First-principles data

At the r2SCAN level, monoclinic Pb2Rb2STe2 (C2/m) shows a mean Rb–neighbor distance (2 nearest neighbors) of 3.374 angstrom.